Simulation summary

Calculations on MgAuAl2 (space group Cmcm) with r²SCAN yield a states at the Fermi level per eV per atom of its element (Au 5d) of 0.066 and a states at the Fermi level per eV per atom of its element (Al 3p) of 0.35.
With r²SCAN, we obtain for monoclinic ScZrAu$_{2}$ (space group Pm) a states at the Fermi level per eV per atom of its element (Sc 3d) of 0.69, a states at the Fermi level per eV per atom of its element (Zr 4d) of 0.96 and a states at the Fermi level per eV per atom of its element (Au 5d) of 0.073.
Calculations on Na3ThPu2Se6 (space group C2/m) with r2SCAN+rVV10 yield a states at the Fermi level per eV per atom of its element (Th 6d) of 0.37, a states at the Fermi level per eV per atom of its element (Th 5f) of 0.13, a states at the Fermi level per eV per atom of its element (Pu 6d) of 0.19, a states at the Fermi level per eV per atom of its element (Pu 5f) of 3.53 and a states at the Fermi level per eV per atom of its element (Se 4p) of 0.039.
With r²SCAN, we obtain for Sc3In2Al (space group P4/mmm) a states at the Fermi level per eV per atom of its element (Sc 3d) of 0.79, a states at the Fermi level per eV per atom of its element (In 5s) of 0.019, a states at the Fermi level per eV per atom of its element (In 5p) of 0.19 and a states at the Fermi level per eV per atom of its element (Al 3p) of 0.16.
Calculations on orthorhombic La$_{6}$InGa$_{5}$ (space group Immm) with r²SCAN yield a states at the Fermi level per eV per atom of its element (La 5d) of 0.52, a states at the Fermi level per eV per atom of its element (La 4f) of 0.062, a states at the Fermi level per eV per atom of its element (In 5s) of 0.034, a states at the Fermi level per eV per atom of its element (In 5p) of 0.20, a states at the Fermi level per eV per atom of its element (Ga 4s) of 0.031 and a states at the Fermi level per eV per atom of its element (Ga 4p) of 0.24.
With r²SCAN, we obtain for HfNbZn (space group Amm2) a states at the Fermi level per eV per atom of its element (Hf 5d) of 1.12, a states at the Fermi level per eV per atom of its element (Nb 4d) of 0.98 and a states at the Fermi level per eV per atom of its element (Zn 3d) of 0.023.
Calculations on Y8RuAg2 (space group C2/m) with r²SCAN yield a states at the Fermi level per eV per atom of its element (Y 4d) of 0.70, a states at the Fermi level per eV per atom of its element (Ru 4d) of 0.20 and a states at the Fermi level per eV per atom of its element (Ag 4d) of 0.047.
With r²SCAN, we obtain for Sc5Au4Ga (space group P4/mmm) a states at the Fermi level per eV per atom of its element (Sc 3d) of 0.76, a states at the Fermi level per eV per atom of its element (Au 5d) of 0.094, a states at the Fermi level per eV per atom of its element (Ga 4s) of 0.025 and a states at the Fermi level per eV per atom of its element (Ga 4p) of 0.26.
Calculations on cubic ScCo$_{4}$Ru (space group F$\bar{4}$3m) with r²SCAN yield a states at the Fermi level per eV per atom of its element (Sc 3d) of 0.31, a states at the Fermi level per eV per atom of its element (Co 3d) of 0.52 and a states at the Fermi level per eV per atom of its element (Ru 4d) of 0.62.
Calculations on monoclinic Ca$_{8}$Pt$_{2}$Cu (space group Cm) with r²SCAN yield a states at the Fermi level per eV per atom of its element (Ca 3d) of 0.54, a states at the Fermi level per eV per atom of its element (Pt 5d) of 0.096 and a states at the Fermi level per eV per atom of its element (Cu 3d) of 0.049.
Calculations on cubic Mn$_{3}$FeN (space group Pm$\bar{3}$m) with r²SCAN yield a states at the Fermi level per eV per atom of its element (Mn 3d) of 0.25, a states at the Fermi level per eV per atom of its element (Fe 3d) of 0.62 and a states at the Fermi level per eV per atom of its element (N 2p) of 0.064.
Calculations on monoclinic Fe$_{2}$Pd$_{4}$Pt$_{3}$ (space group C2/m) with r²SCAN yield a states at the Fermi level per eV per atom of its element (Fe 3d) of 0.84, a states at the Fermi level per eV per atom of its element (Pd 4d) of 0.60 and a states at the Fermi level per eV per atom of its element (Pt 5d) of 0.67.
Calculations on Cu4PtO5 (space group P2/m) with r2SCAN+U yield a states at the Fermi level per eV per atom of its element (Cu 3d) of 0.43, a states at the Fermi level per eV per atom of its element (Pt 5d) of 0.30 and a states at the Fermi level per eV per atom of its element (O 2p) of 0.15.
With r²SCAN, we obtain for rhombohedral MgAuAl$_{4}$Ge$_{2}$ (space group R$\bar{3}$m) a states at the Fermi level per eV per atom of its element (Au 5d) of 0.028, a states at the Fermi level per eV per atom of its element (Al 3p) of 0.11, a states at the Fermi level per eV per atom of its element (Ge 4s) of 0.008 and a states at the Fermi level per eV per atom of its element (Ge 4p) of 0.20.
With r²SCAN, we obtain for hexagonal LaZrAu$_{2}$Ga$_{2}$ (space group P$\bar{6}$m2) a states at the Fermi level per eV per atom of its element (La 5d) of 1.32, a states at the Fermi level per eV per atom of its element (La 4f) of 0.088, a states at the Fermi level per eV per atom of its element (Zr 4d) of 1.14, a states at the Fermi level per eV per atom of its element (Au 5d) of 0.092, a states at the Fermi level per eV per atom of its element (Ga 4s) of 0.022 and a states at the Fermi level per eV per atom of its element (Ga 4p) of 0.22.
With r²SCAN, we obtain for MgPdAuGa (space group Pmmm) a states at the Fermi level per eV per atom of its element (Pd 4d) of 0.19, a states at the Fermi level per eV per atom of its element (Au 5d) of 0.077, a states at the Fermi level per eV per atom of its element (Ga 4s) of 0.10 and a states at the Fermi level per eV per atom of its element (Ga 4p) of 0.40.
Calculations on Nb5IrPt4 (space group P4/mmm) with r²SCAN yield a states at the Fermi level per eV per atom of its element (Nb 4d) of 0.79, a states at the Fermi level per eV per atom of its element (Ir 5d) of 0.31 and a states at the Fermi level per eV per atom of its element (Pt 5d) of 0.27.
With r²SCAN, we obtain for tetragonal Ca$_{2}$AgZn$_{3}$Sn$_{4}$ (space group P$\bar{4}$m2) a states at the Fermi level per eV per atom of its element (Ca 3d) of 0.23, a states at the Fermi level per eV per atom of its element (Ag 4d) of 0.067, a states at the Fermi level per eV per atom of its element (Zn 3d) of 0.009, a states at the Fermi level per eV per atom of its element (Sn 5s) of 0.048 and a states at the Fermi level per eV per atom of its element (Sn 5p) of 0.36.
Calculations on WRhIr4 (space group Cmmm) with r²SCAN yield a states at the Fermi level per eV per atom of its element (W 5d) of 0.33, a states at the Fermi level per eV per atom of its element (Rh 4d) of 0.47 and a states at the Fermi level per eV per atom of its element (Ir 5d) of 0.59.
Calculations on monoclinic PaS$_{3}$ (space group P2$_{1}$/m) with r2SCAN+rVV10 yield a states at the Fermi level per eV per atom of its element (Pa 6d) of 0.079, a states at the Fermi level per eV per atom of its element (Pa 5f) of 0.73 and a states at the Fermi level per eV per atom of its element (S 3p) of 0.014.
With r²SCAN, we obtain for Ni3Cu4Zn (space group C2/m) a states at the Fermi level per eV per atom of its element (Ni 3d) of 0.77, a states at the Fermi level per eV per atom of its element (Cu 3d) of 0.10 and a states at the Fermi level per eV per atom of its element (Zn 3d) of 0.009.
With r²SCAN, we obtain for monoclinic Ca$_{4}$CuAg (space group C2/c) a states at the Fermi level per eV per atom of its element (Ca 3d) of 0.57, a states at the Fermi level per eV per atom of its element (Cu 3d) of 0.042 and a states at the Fermi level per eV per atom of its element (Ag 4d) of 0.026.
Calculations on tetragonal Sr$_{2}$TiNbO$_{6}$ (space group P4/mmm) with r2SCAN+U yield a states at the Fermi level per eV per atom of its element (Sr 4d) of 0.030, a states at the Fermi level per eV per atom of its element (Ti 3d) of 0.89, a states at the Fermi level per eV per atom of its element (Nb 4d) of 0.92 and a states at the Fermi level per eV per atom of its element (O 2p) of 0.031.
With r²SCAN, we obtain for Rh8Pt3 (space group C2/m) a states at the Fermi level per eV per atom of its element (Rh 4d) of 1.44 and a states at the Fermi level per eV per atom of its element (Pt 5d) of 1.01.